DFT results

With HSE06 ΔSCF on r²SCAN+rVV10 geometries, we obtain for a C atom (in C5H9N2, which has no bond to the surface; bonded to H and 2 N) of reacted 1,3-dimethylimidazol-2-ylidene (turned into C5H9N2 (with H from the slab, with no bond to the surface)) on a-SiO2 terminated by OSi(CH3)3 (2.1 nm⁻²) and OH (2.1 nm⁻²) (coverage = 0.69/nm2) (remark: its lab check passed, but had no case like this; one small patch, and a learned potential made the glass; the surface is metastable, as it has a lower form; other products may be lower) a core-level C 1s binding energy (from the vacuum level of the adsorbate-free surface, calibrated to one measured line) of 292.45 eV. With PBEsol ΔSCF on r²SCAN+rVV10 geometries, we obtain for a C atom (in C6H16NSi; bonded to H, N and 2 C; one of 2 alike) of reacted SiH3(NiPr2) (split into C6H16NSi (on Hf and O) and H (on Hf)) on bare monoclinic HfO2(001) (coverage 0.95 per nm²) (remark: its lab check passed, but had no case like this; the surface is metastable, as it has a lower form; other products may be lower) a core-level C 1s binding energy (from the vacuum level of the adsorbate-free surface, calibrated to one measured line) of 291.29 eV.